Q: What does PET-OMAD-S (machine-learned potential) give for Cu2RhMg3 (space group P4/mmm)?
A: The lowest optical phonon at the zone centre (negative if imaginary) is 106.7 cm⁻¹.

Task: estimate the PBEsol result for AuLiCs2F6 (space group I4/mmm).
Answer: lowest optical phonon at the zone centre (negative if imaginary) 54.87 cm⁻¹, mean electronic relative permittivity 2.764, long-wavelength refractive index (mean over directions) 1.663 and birefringence (extraordinary less ordinary index) -0.122

Task: estimate the r²SCAN result for ZnGeN2 (space group R3m).
Answer: lowest optical phonon at the zone centre (negative if imaginary) 125.3 cm⁻¹, mean lattice thermal conductivity at 300 K 50.36 W/(m K), lattice thermal conductivity across the c axis at 300 K 54.08 W/(m K), lattice thermal conductivity along the c axis at 300 K 42.91 W/(m K) and mean lattice thermal conductivity at 300 K with a single isotope of each element 57.81 W/(m K)

Q: What does r²SCAN give for SrHfO3 (space group C2/m)?
A: The lowest optical phonon at the zone centre (negative if imaginary) is 93.25 cm⁻¹, the mean electronic relative permittivity is 3.643 and the long-wavelength refractive index (mean over directions) is 1.909.

Task: estimate the PET-OMat-S (machine-learned potential) result for CoHfGe2 (space group P4/nmm) (+4.5% (110) biaxial strain, out-of-plane dimension fixed).
Answer: lowest optical phonon at the zone centre (negative if imaginary) 68.69 cm⁻¹

Q: What does PET-OMat-S (machine-learned potential) give for Tl2SiCl6 (space group Fm-3m)?
A: The lowest optical phonon at the zone centre (negative if imaginary) is 21.79 cm⁻¹.

Q: What does PBEsol give for Cd2GeSiSb4 (space group I-4) (at 3 GPa)?
A: The lowest optical phonon at the zone centre (negative if imaginary) is 21.95 cm⁻¹.

Q: What does PBEsol give for Ca2SrBaO2Te2 (space group P3m1) (biaxially strained by +3.6% in the (0001) plane)?
A: The lowest optical phonon at the zone centre (negative if imaginary) is 47.21 cm⁻¹, the mean electronic relative permittivity is 4.688, the long-wavelength refractive index (mean over directions) is 2.165 and the birefringence (extraordinary less ordinary index) is -0.027.